Calculated properties

At the r2SCAN level, Ba5Ag2Sn in No. 140 shows a 11 component of the elastic stiffness tensor in Voigt notation of 34.4 GPa, a 12 component of the elastic stiffness tensor in Voigt notation of 15.5 GPa, a 13 component of the elastic stiffness tensor in Voigt notation of 15.0 GPa, a 33 component of the elastic stiffness tensor in Voigt notation of 23.8 GPa, a 44 component of the elastic stiffness tensor in Voigt notation of 9.1 GPa and a 66 component of the elastic stiffness tensor in Voigt notation of 10.3 GPa. At the r2SCAN+rVV10 level, C9H8O in P21/c shows a 46 component of the elastic stiffness tensor in Voigt notation of -0.5 GPa. According to r2SCAN+rVV10, Ba2AlSbTe5 in No. 36 has a 11 component of the elastic stiffness tensor in Voigt notation of 68.6 GPa, a 12 component of the elastic stiffness tensor in Voigt notation of 22.1 GPa, a 13 component of the elastic stiffness tensor in Voigt notation of 28.2 GPa, a 22 component of the elastic stiffness tensor in Voigt notation of 39.5 GPa, a 23 component of the elastic stiffness tensor in Voigt notation of 31.1 GPa and a 33 component of the elastic stiffness tensor in Voigt notation of 39.3 GPa. At the r2SCAN+U level, Mn7SiO12 in No. 142 shows a 11 component of the elastic stiffness tensor in Voigt notation of 276 GPa, a 12 component of the elastic stiffness tensor in Voigt notation of 128 GPa, a 13 component of the elastic stiffness tensor in Voigt notation of 133 GPa, a 33 component of the elastic stiffness tensor in Voigt notation of 309 GPa, a 44 component of the elastic stiffness tensor in Voigt notation of 71.7 GPa and a 66 component of the elastic stiffness tensor in Voigt notation of 42.0 GPa.